DFT results

r2SCAN+rVV10 run on V2O3(OH) (Pm) finished: volume = 8.8 Å³ per atom